DFT results

Formula	Space group	Theory	Result
orthorhombic Lu₃As₂Te	#71	r2SCAN+rVV10	density 9.25 g/cm^3; formation energy ΔEcp relative to the most competing phases 31 meV/atom; cohesive energy per atom 5.35 eV atom⁻¹; density of states at the Fermi energy 0.26 per eV per atom
tetragonal YCu₂Ge₂	#139	PBEsol	ratio of the largest to the smallest principal resistivity 1.02; phonon-limited electrical resistivity at 300 K in the lowest-resistivity direction 12.37 μΩ·cm; electrical resistivity of a square nanowire 8 nm wide at 300 K 31.6 μΩ·cm
tetragonal CaNiPF	#129	PBEsol	room-temperature resistivity 36.1 μΩ·cm
monoclinic SbSI	#12	optB86b-vdW	magnetic moment per atom 0.00 μ_B/atom